Computed values

PdNi [R-3m], (10-10) surface, 5.3 Å film by DFT-LDA → net magnetic moment μ 0.57 μ_B/atom
cubic Rb₂MnHgF₆ [Fm-3m] by DFT (r2SCAN) → net magnetic moment μ 0.30 μ_B/atom